DFT results

According to HSE06, NbHfSr2O6 in C2/m, monoclinic has a maximum absolute local magnetic moment on Nb (atomic-sphere integration) of 0.44 μB. According to HSE06, MoO5P in P-1, triclinic has a maximum absolute local magnetic moment on Mo (atomic-sphere integration) of 0.42 μB. According to HSE06, PtNiMgO4 in Imma, orthorhombic has a maximum absolute local magnetic moment on Ni (atomic-sphere integration) of 1.71 μB. According to HSE06, Cu5Cl7 in P-1, triclinic has a maximum absolute local magnetic moment on Cu (atomic-sphere integration) of 0.54 μB and a maximum absolute local magnetic moment on Cl (atomic-sphere integration) of 0.12 μB. According to HSE06, PdCu2F8 in P21/c, monoclinic has a maximum absolute local magnetic moment on Cu (atomic-sphere integration) of 0.81 μB. According to HSE06, Cs5As2Br2 in Cmce, orthorhombic has a maximum absolute local magnetic moment on As (atomic-sphere integration) of 0.14 μB. According to HSE06, Cd4LiF10 in C2/m, monoclinic has a maximum absolute local magnetic moment on F (atomic-sphere integration) of 0.48 μB. According to HSE06, UNiPbO6 in P312, trigonal has a maximum absolute local magnetic moment on Ni (atomic-sphere integration) of 1.69 μB.